DFT results

RPBE//rev-vdW-DF2 gives the reaction Hf(cyclo[C(CH2)CHCHCHCH])(MeCp)* → Hf(MeCp)* + cyclo[C(CH2)CHCHCHCH]* on Si-terminated HfSi(210) (axes b < c < a) (remark: an adsorbate's ring lies on the surface, and has nearly left its metal) a barrier height from the adsorbed reactant to the transition state of 0.64 eV.
rev-vdW-DF2//r2SCAN+rVV10 gives H2Se adsorbed on the clean m-ZrO2(-111) surface (coverage 0.75 per nm², reacted: split into SeH (on Zr) and H (on O), 1 Se-H bond opened) (remark: not checked against measurements; other products may be lower) a reaction energy for chemisorption from the gas, with reaction at the surface (negative = exothermic) of -1.40 eV.
DFT-PBEsol gives boron-site magnesium adjacent to interstitial hydrogen in hexagonal BN (at the experimental lattice parameters, q = +1, point group C1, nearly Cs) a d(H–N) at the defect of 1.031 angstrom and a H···N distance from the defect H atom to the nearest acceptor it points toward of 2.172 angstrom.
LC-ωPBE-D3(BJ)/SMD//B3LYP-D4 gives the aqueous cleavage of the Si-O bond of SiH3-OH by water (3 further explicit waters, in pure water, an alternative to the lowest path found, direct path with no adduct) (remark: this method missed its lab check) a Gibbs free energy barrier at 25 °C (largest rise from the reactants or any preceding minimum) of 92.8 kJ mol⁻¹.